With HSE06@PBE, we obtain for Ba2PCl [R-3m] (+1.6% uniaxial strain along [11-20], other dimensions held) a calculated band gap of 1.85 eV.
Calculations on hexagonal silicon pyrophosphate [P6_3/m] with PBEsol+D3 yield an electron effective mass of 0.54 m_e.
With PET-OMat-S (machine-learned potential), we obtain for monoclinic ordered InAs0.75Sb0.25 [Cm] (+2% (001) biaxial strain) a volume of 32.1 Å³/atom.
With PET-OMAD-S (machine-learned potential), we obtain for trigonal Sc3InAl2N6 [P3m1] (pressure: 6 GPa) (remark: without LO-TO splitting) a highest zone-center phonon of 709 cm-1.
When BN (P63/mmc) is measured, the formation enthalpy is -252.3 kJ/mol (hexagonal (α, graphite-like)). Calculations on BN [P63/mmc] with GGA-PBE (remark: doubtful: it includes the strain energy of another functional's geometry) yield a formation energy of -1.27 eV/atom.
Calculations on Sn2SO3 [R-3m] with GGA-PBEsol yield a volume of 16.5 Å³/atom.
Calculations on α-lithium aluminate (+1% (0001) biaxial strain) with GGA-PBE (remark: without LO-TO splitting) yield a highest zone-center phonon of 691 cm-1.
With AM05, we obtain for tetragonal ordered HgTe0.5S0.5 [P-4m2] a formation energy of -0.26 eV/atom.
With GGA-PBE, we obtain for orthorhombic GaAlO3 [Pmn2_1] (-0.5% (001) biaxial strain) (remark: doubtful) a hole mass (harmonic mean over directions) of 2.755 m_e.
With DFT-LDA, we obtain for trigonal ordered ZnS0.75Se0.25 [P3m1] (+2% [0001] uniaxial strain) an electron effective mass of 0.15 m_e.
With SevenNet-l3i5 (machine-learned potential), we obtain for Nb2S5 [I4/mmm] a formation energy of -0.50 eV/atom.
With r²SCAN, we obtain for HfNbSe4 [R-3m] (at 6 GPa) a volume of 19.5 Å³/atom.